{"compound": "cubic boron arsenide (110) with a cubic PrHg(110) overlayer", "method": "r2SCAN+rVV10 with HSE06 band edges", "remark": "this method failed a lab check: a barrier's change between two metals on one substrate; 4f levels left out", "Schottky barrier Φ_n [eV]": 1.39, "Schottky barrier Φ_p [eV]": 0.36}
{"compound": "a-Be0.5Hf0.5O0.91N0.39 gate dielectric on gallium nitride", "method": "r2SCAN with hybrid band edges", "remark": "a learned potential made the glass; this method failed a lab check: barrier for electrons", "conduction-band offset ΔE_c (Be0.5Hf0.5O0.91N0.39 relative to GaN) [eV]": 1.538}
{"compound": "a-Mg0.9Ca0.1O gate dielectric on 4H-SiC", "method": "dielectric-dependent PBE0", "remark": "a learned potential made the glass", "calculated forbidden gap width of the dielectric [eV]": 5.671}
{"compound": "silicon(001) covered by trichromium silicide, with Ca segregation", "method": "r2SCAN with HSE06 band edges", "remark": "this method failed its lab check", "Schottky barrier Φ_n [eV]": 0.35, "Schottky barrier Φ_p [eV]": 0.77}
{"compound": "CuPd(110)/disilicon dinitride oxide (110) (sinoite type) stack", "method": "r2SCAN+rVV10 with HSE06 band edges", "Schottky barrier Φ_n [eV]": 4.35}
{"compound": "gallium nitride (000-1) covered by hafnium nitride", "method": "DFT (r2SCAN)", "interfacial energy [J m⁻²]": 0.03}
{"compound": "α-Ga2O3(0001) covered by AuGa2", "method": "DFT (r2SCAN)", "interfacial energy [J m⁻²]": 1.12}
{"compound": "cubic magnesium ditelluride (100)/cubic strontium sulfide (100) heterojunction", "method": "r2SCAN+rVV10 with HSE06 band edges", "VBO (MgTe2 − SrS) [eV]": 0.47, "CBO (MgTe2 − SrS) [eV]": -1.20}
{"compound": "P4mm BaTiO3(110), distorted by relaxation, on monolayer WSe2", "method": "r2SCAN+rVV10", "remark": "an idealized interface; this method failed its lab check", "inverse interfacial capacitance density at fixed ionic positions [m²/F]": 11.2, "clamped-ion EOT penalty [angstrom]": 3.9}
{"compound": "Fm-3m ZrO2(110) on P213 FeSi(110)", "method": "r2SCAN+rVV10", "work of interfacial separation [J m⁻²]": 1.63, "minimum interfacial distance [angstrom]": 1.70, "interface dipole potential [eV]": -2.39}
{"compound": "film of crystalline HfZr on a-Al2O3, with 4.5 interfacial O atoms per nm²", "method": "DFT (r2SCAN)", "remark": "a learned potential made the glass", "Φ_m,vac (separated metal slab) [eV]": 3.914, "unrelaxed W_ad [J m⁻²]": 2.619}
{"compound": "film of orthorhombic dimolybdenum carbide (010) on triclinic CaGe2O5(010)", "method": "r2SCAN+rVV10", "remark": "this method failed a lab check: work of separation", "work of interfacial separation [J m⁻²]": 2.25}
{"compound": "AgMg(110) on YOF(0001) (rhombohedral oxyfluoride structure)", "method": "r2SCAN+rVV10 with HSE06 band edges", "Schottky barrier Φ_n [eV]": 1.82}
{"compound": "nickel(111)/Ti-terminated lead titanate (100) (tetragonal perovskite type) stack", "method": "r2SCAN+rVV10", "interlayer distance at the interface [angstrom]": 1.99}
{"compound": "monoclinic barium bismuthate (111)/tetragonal copper aluminum ditelluride (110) heterojunction", "method": "r2SCAN+rVV10 with HSE06 band edges", "VBO (BaBiO3 − CuAlTe2) [eV]": -0.38, "CBO (BaBiO3 − CuAlTe2) [eV]": -1.91}
{"compound": "orthorhombic LaOS(110)/trigonal lanthanum oxide (01-11) heterojunction", "method": "r2SCAN+rVV10 with HSE06 band edges", "VBO (LaOS − La2O3) [eV]": 2.03, "CBO (LaOS − La2O3) [eV]": -0.73}